Calculated properties

With LAK on r2SCAN geometries, we obtain for a Zn atom (bonded to 4 O; 3.82 Å from the defect) at an O vacancy (charge 0; the missing O was bonded to 3 In and 1 Ga; nearest metals Ga at 1.5 Å, In at 2.2 Å, In at 2.2 Å, In at 2.8 Å and In at 3.6 Å) in amorphous In-Ga-Zn oxide (In:Ga:Zn = 10:1:1) (remark: such values missed their lab check; a learned potential made the glass; the structure isn't a minimum in HSE06; includes a lasting rearrangement of the glass) a ⁶⁷Zn quadrupolar coupling constant C_Q of 26.3 MHz.

With HSE, we obtain for H_i near the nitrided SiO2/4H-SiC(11-20) interface (0.2 Å into the 4H-SiC from interface 1, bonded to 1 N at charge +1, bonded to 1 Si at charge -1) (remark: one site in one model; this method missed its lab check) a defect level (+1/-1) above E_V of 4H-SiC of 2.63 eV, a +1/-1 transition level below the CBM of 4H-SiC of 0.50 eV, a +1/-1 trap level above the valence band edge of amorphous SiO2 of 5.17 eV and an E_CBM(a-SiO2) − ε(+1/-1) of 2.31 eV.

Calculations on a Zr atom (bonded to 4 N, and to 2 O of the surface) of intact adsorbed Zr(NEtMe)4 on bare m-ZrO2(-111) surface (adsorbed at a surface density of 0.75 × 10¹⁴ per cm²) with r2SCAN ΔSCF on r2SCAN+rVV10 geometries (remark: its lab check passed, but had no case like this; its calibration, in a metal, may not carry over; less sure for a transition metal in a compound) yield a binding energy E_b of the zirconium 3d5/2 level with respect to the vacuum level of the surface without adsorbates (calibrated to one measured line) of 185.68 eV.

Calculations on interstitial hydrogen in amorphous indium gallium zinc oxide (In:Ga:Zn = 1:2:1) (sample-averaged) with HSE06 + transition-state theory with r2SCAN prefactors (remark: a learned potential made the glass; the activation energy is too high, to judge by measurements) yield a log10 D (cm²/s) at 100 °C, E_F at the CBM, with trapping in charge state -1 of -17.9, a log10 D (cm²/s) at 200 °C, E_F at the CBM, with trapping in charge state -1 of -14.4, a log10 D (cm²/s) at 300 °C, E_F at the CBM, with trapping in charge state -1 of -12.2 and a log10 D (cm²/s) at 400 °C, E_F at the CBM, with trapping in charge state -1 of -10.6.

With HSE, we obtain for a Hg_Si center in 4H-SiC (4H polytype, charge 0, spin 1, on the hexagonal site of Si, about Cs symmetry, nucleus: Si with 4 C at 1.85 to 1.89 Å, 1.85 Å from the atom with the most spin, mean of 4 alike) an atomic spin population (Voronoi partitioning) of 0.005 electrons, a site-projected net spin of s character (PAW sphere) of -0.002 electrons, a p-orbital spin population in the atom's PAW sphere of -0.005 electrons and a d-orbital spin population in the atom's PAW sphere of 0.008 electrons.

With rev-vdW-DF2//r2SCAN+rVV10, we obtain for the reaction SnBr2* + F* + SiBr4(g) → SnBr3* + SiFBr3(g) at a top Sn atom (originally bonded to 6 F) on SnF4(001) (1.65 nm² cell) (remark: not checked against measurements; a state may be metastable) a reaction energy ΔE for taking up the ligand of -0.42 eV.

Calculations on Cu migration by the vacancy mechanism in ZrSi2 (Cmcm) (on Zr's site, paired with a vacancy of Zr, axes c < a < b) with optB86b-vdW on r2SCAN geometries (remark: not checked against measurements; activation energies built on it missed their lab check) yield an E_m along [100] of 3.16 eV, an upper estimate of the hopping barrier for two-dimensional migration within the (010) plane of 3.49 eV, an E_m (3D), upper bound of 5.35 eV and a highest saddle-point energy for solute jumps, relative to the most stable solute–vacancy pair of 3.16 eV.

With PBE0-D3(BJ)//ωB97X-D3(BJ), we obtain for the formation of CH3GeH2Si(CH3)2CH3 from Si(CH3)4 and GeH2 via gas-phase insertion (remark: the same calculation in ωB97M-V missed its lab check on activation energies) an activation enthalpy at 298 K relative to the separated reactants on the singlet surface of 49.0 kJ/mol.

Calculations on a wurtzite ZnO(0001) capacitor with shorted MoSi2(110) electrodes (8-cation-plane film, tetragonal MoSi2 coherently strained to the film, abrupt interfaces, single domain) with RPBE on r2SCAN+rVV10 geometries (remark: not checked against measurements; the electrode is strained by up to 5.6%; carriers spilled into the film in r2SCAN+rVV10, so barriers and fields reflect a pinned band edge, not the interface) yield an E_z in the film (+z along the out-of-plane polarization) of 4.3 MV/cm.

With r²SCAN, we obtain for an Ar_i center in YAG (Al5Y3O12) a distance between Ar and its nearest neighbor O in the 0 charge state of 2.32 Å.

With RPBE//rev-vdW-DF2, we obtain for CF adsorbed on O-precovered Ru(0001) with 3.9 O atoms per nm² (cell cross-section 1.02 nm^2) (remark: the same calculation in rev-vdW-DF2 missed its lab check on clean surfaces) a formation energy referenced to gas-phase CH4, HF and H2 of 2.17 eV and a change in adsorption energy relative to the clean surface (positive = weaker binding) of 0.60 eV.

Calculations on zinc blende Al0.67Sc0.33N co-doped with 4.17% Mg and 4.17% Si on the cation sites (relaxed lattice parameters and positions (zero stress), one Al28Sc16Si2Mg2N48 SQS, no configurational averaging) with HSE06 on r2SCAN+rVV10 geometries (remark: not checked against measurements) yield an energy above the wurtzite phase of 99.7 meV per formula unit.

With r2SCAN+rVV10//rev-vdW-DF2, we obtain for H2O(a) + I(a) → HI(a) + OH(a) on Mo5Si3(110) (Si-terminated) (remark: the same calculation in rev-vdW-DF2 missed its lab check) a reaction barrier referenced to the separately adsorbed reactants of 1.13 eV.

With r2SCAN+rVV10, we obtain for a single Ag adatom at a B step (with a triangular microfacet) of Au(111) a step attachment energy at the ascending step edge, relative to the terrace (negative if bound to the step) of -0.587 eV.

Calculations on a single H atom adsorbed on monolayer 1T-PtSe2 with r2SCAN+rVV10 yield a shortest distance to an Se atom at the most stable adsorption site of 1.61 Å, an elevation above the unadsorbed surface's outermost atom at the energetically lowest site of -0.03 Å, a Bader charge at the preferred adsorption site of 0.00 e and an absolute Hirshfeld spin moment of the adatom at its most stable site of 0.02 μ_B.

Calculations on a nearest-neighbor La_Al–Zr_Al pair in corundum (Al2O3) (charge +2, spin 1/2, about C1 symmetry, nucleus: O with 4 Al at 1.88 to 2.24 Å and 1 O at 2.09 Å, with the most spin) with HSE yield an oxygen-17 hyperfine interaction tensor eigenvalue closest to zero of 27.3 MHz, an oxygen-17 hyperfine interaction tensor eigenvalue with the middle absolute value of 27.5 MHz, a ¹⁷O A-tensor eigenvalue of largest magnitude of -232 MHz and an A_iso^core(¹⁷O) of 72.8 MHz.

Calculations on the cyclo-CH2CH2CH2CH2CH2CH2 adsorption structure on Ir(100) with r2SCAN+rVV10//rev-vdW-DF2 (remark: the same calculation in rev-vdW-DF2 missed its lab check on binding energies) yield a harmonic free energy of adsorption at 10 Pa and 200 °C of 0.14 eV, a harmonic free energy of adsorption at 10 Pa and 300 °C of 0.37 eV and a harmonic free energy of adsorption at 10 Pa and 400 °C of 0.60 eV.

With GGA-PBEsol, we obtain for Hf0.5Zr0.5O2 (polar orthorhombic, No. 29) doped with Sr and Ta on 6.25% and 12.5% of the cation sites respectively (mechanically free, single Hf13Zr13Ta4Sr2O64 SQS, monodomain, long axis as 1, polarization as 3, sign of P taken from the fluorite reference) (remark: not checked against measurements) a C44 of 76 GPa, a C55 of 71 GPa and a C66 of 105 GPa.

Calculations on the band of the Si-O stretch of OH bonded to Si (mixed with the bend of OH bonded to Si; motion of the slab's own bonds; the lower in wavenumber of 2 such; one mode per cell) at the reacting site after the step O-H* + HfCl4 → O-HfCl3* + HCl on alpha-quartz SiO2(0001) carrying 9.7 geminal silanols per square nanometre (supercell cross-section 1.4 nm²) with GGA-PBEsol (remark: not checked against measurements; the product may have lower forms; less sure, as it couples to atoms that were held; rough, from few k-points) yield an integrated IR absorption intensity per cell, summed over both in-plane polarisations of 48 km/mol.

Calculations on the aqueous oxidation of the In-P bond of In(OH)2(H2O)-PH2 (a cluster model of InP) by H2O2 (4 further explicit waters, etchant at 1 mol/L, multistep oxidation) with PBE0-D3(BJ)/SMD//B3LYP-D4 (remark: this method missed its lab check; includes the metal's uptake of water; the metal may hold too few waters) yield a G(product complex) − G(separated reactants) at 25 °C of -435.6 kJ/mol.

With HSE06 on r2SCAN geometries, we obtain for an O atom (neighbours Ga at 1.85 Å (which has 4 O), Zn at 2.00 Å (3 O), In at 2.05 Å (5 O), Zn at 2.42 Å (6 O); 2.78 Å from the defect) at an O vacancy (charge 0; the missing O was bonded to 1 In and 2 Zn; nearest metals Zn at 1.7 Å, Zn at 1.8 Å, In at 1.8 Å, In at 3.2 Å and Ga at 3.5 Å) in In-Ga-Zn oxide (amorphous, 3:1:2 metal atomic ratio) (remark: such values missed their lab check; a learned potential made the glass) a ¹⁷O C_Q of 4.53 MHz and an electric-field-gradient (EFG) asymmetry η of 0.66.

With r²SCAN, we obtain for vacancy-assisted vanadium migration in AlOs (Pm-3m, #221) (initial configuration V on Os site plus V(Os), ground-state pair has V shifted to the Al site) (remark: not checked against measurements; the host rearranges differently round the pair and the lone vacancy) an E_b(solute–vacancy), with E_b > 0 for attraction of 0.75 eV.

With r2SCAN+rVV10 on rescaled rev-vdW-DF2 geometries, we obtain for Mo(111) with subsurface interstitial C (C areal density 1.9 nm⁻², energetically preferred site between 2.15 and 4.3 Å deep) (remark: the same calculation in rev-vdW-DF2 missed its lab check on pure metals) a C absorption energy relative to CH4(g) − 2 H2(g) (negative if exothermic) of 2.32 eV and an E − E(C on surface) of 1.00 eV.

Calculations on an O atom (bonded to 2 Ga and 1 Zn; 3.95 Å from the defect) at interstitial H (charge -1; as H on metal; nearest metals Zn at 1.6 Å, Zn at 1.7 Å, Zn at 2.8 Å, Zn at 3.1 Å and Zn at 3.2 Å) in amorphous oxide of Ga and Zn in the atomic ratio 1:5 with HSE06 on r2SCAN geometries (remark: such values missed their lab check; a learned potential made the glass; usually not the lowest form at this charge; includes a lasting rearrangement of the glass) yield a ¹⁷O C_Q of 4.59 MHz.

With HISS, we obtain for an O_i center in β-Ga2O3 (total spin moment of 1 μB in the -1 charge state and 0 μB in the -2 charge state, with a metastable structure in the -2 charge state) (remark: one charge is never the lowest (negative U); one vibration describes it poorly; such values missed their lab check) a dimensionless Huang–Rhys coupling constant S for the defect relaxing in charge state -1 from its charge -2 geometry of 100, an effective vibrational quantum ħΩ at charge -1 along the generalized coordinate Q between charge states -1 and -2 of 20 meV, a dimensionless Huang–Rhys coupling constant S for the defect relaxing in charge state -2 from its charge -1 geometry of 67 and an effective vibrational quantum ħΩ at charge -2 along the generalized coordinate Q between charge states -1 and -2 of 35 meV.

Calculations on the reaction Ge2H6(g) → Ge2H5* + H* (dissociative adsorption) at the two atoms of the upper terrace's last dimer (bare Si and bare Si) on rebonded SB steps on clean Si(001)-(2×1) (periodic surface cell, 4.73 nm²) with r2SCAN+rVV10 (remark: the steps were kept buckled, though a level form with spins is lower in some methods) yield a length of the newly formed Ge-Si bond in the product of 2.38 Å and a length of the newly formed H-Si bond in the product of 1.49 Å.

With r2SCAN with HSE06 band edges, we obtain for a Pd_Ta center in B-Ta2O5 (remark: less sure for a partly filled d or f shell; the host's gap is unsure) a (3−/2−) charge transition level above the VBM of 2.99 eV and a (3−/2−) charge transition level below the CBM of 1.75 eV.

Calculations on an H atom (neighbours Ga at 1.79 Å (which has 5 O), In at 1.97 Å (5 O); nearest O at 2.45 and 2.56 Å) at an O vacancy with one H 3.7 Å away (charge 0; as H on metal; the missing O was bonded to 2 In and 1 Ga; the metals nearest to the vacant site are In at 2.0 Å, Zn at 2.2 Å, Zn at 2.6 Å, Zn at 2.7 Å and Ga at 2.9 Å) in amorphous InGaZnO4 (cooled at 270 K/ps) with HSE06 on r2SCAN geometries (remark: not checked against measurements; a learned potential made the glass; it may ionize in a larger cell) yield a ¹H a_iso of 26.6 MHz, an A_min(¹H) (hyperfine principal value of smallest magnitude) of 24.7 MHz, a ¹H hyperfine interaction along the principal axis of second-strongest coupling of 25.8 MHz and a strongest principal hyperfine coupling to the hydrogen-1 nucleus of 29.2 MHz.

With PBEsol ΔSCF on HSE06 geometries, we obtain for an Al atom (bonded to 5 O at 1.80 to 1.98 Å; 2.0 Å from the defect's centre; at the interface) at an O vacancy (charge +2; 0.1 Å into the amorphous Al2O3 from the interface) in a stack of amorphous Al2O3 on amorphous InGaZn4O7 (remark: atoms' shifts narrowly missed their lab check; one small model of the interface; includes a wider rearrangement of the stack; the frozen core made Al's shifts 12% off in test molecules) a ΔBE(Al 2p) vs. the interior mean of defect-free amorphous Al2O3 of 0.88 eV, a ΔE_init(Al 2p) relative to the mean binding energy inside defect-free a-Al2O3 of 1.22 eV and a core-hole relaxation contribution to the Al 2p chemical shift vs. the defect-free a-Al2O3 interior average of -0.34 eV.

With PBE0-D3(BJ)//ωB97X-D3(BJ), we obtain for gaseous B(NH2)(NHtBu)2 (name: aminobis(tert-butylamino)borane) an IP_vert of 7.64 eV.

Calculations on the aqueous conversion of [Sr(C10H12N2O8)(H2O)3]²⁻ (tricapped trigonal prismatic, singlet, ligand bound by 2 amine N and 4 carboxyl O) to [Sr(C10H12N2O8)(H2O)2]²⁻ (dodecahedral, singlet, ligand bound by 2 amine N and 4 carboxyl O) (balanced by liquid water; ligand, in any protonation state: ethylenediaminetetraacetate) with ωB97M-V/SMD//B3LYP-D4 with 12 explicit outer waters and a learned potential's vibrations (remark: not checked against measurements; unsure by about 10 kJ/mol) yield a Gibbs energy change under standard-state conditions at 25 °C of 5.0 kJ/mol.

With r2SCAN+rVV10, we obtain for EtOH adsorbed on GaN(0001), with three F for every four top Ga atoms (molecular adsorbate, areal density 0.95 nm⁻²) (remark: the slab has an unscreened polarization field; a bond of the surface opens) an adsorbate net charge from Bader analysis of 0.13 e and a VL shift upon adsorption of -0.41 eV.